| Compound | System | Method | Remark | Arrhenius activation energy of the reaction from the adsorbed state at 250 °C [eV] | log k (base 10, k in s⁻¹) for the surface reaction from the adsorbed state at 250 °C | log10 of the reverse rate constant in s⁻¹ at 250 °C | log10 of the reactive sticking probability at 250 °C |
|---|---|---|---|---|---|---|---|
| amorphous HfO2 with 6.7×10¹⁴ OH/cm² | reaction O-H* + SiCl4 → O-SiCl3* + HCl, 1.19 nm² supercell, gas pressure 10 Pa | transition-state theory on rev-vdW-DF2//r²SCAN+rVV10 | this method missed its lab check on sticking probabilities; a lower path may exist; an adduct forms first, over the path's highest saddle; one patch of a glass that a learned potential made; the saddle may be that of another motion | 0.64 | 8.1 | 6.2 | -4.7 |